TiN(111), with a full layer of O in the places of the next N, and H on one O in three versus methylated amorphous SiO2 (a model of SiOCH), with 2.8 Si-CH3 and 1.4 OH per nm², initial uptake of tricarbonyl(trimethylenemethane)ruthenium after the inhibitor bis(dimethylamino)dimethylsilane (100 Pa; a full layer wherever it stays), precursor at 10 Pa | transition-state theory on rev-vdW-DF2//r2SCAN+rVV10 (no better than guessing on published processes) (remark: this method missed its lab check on sticking probabilities; first steps on ideal surfaces, not a film's selectivity; one patch of a glass that a learned potential made; the slab may have a lower form; this approach missed its lab check on selectivity; uptake on SiOCH may be too high; uptake on oxidised TiN is rough) | log₁₀(r(oxidised TiN)/r(SiOCH)), T = 250 °C 4.8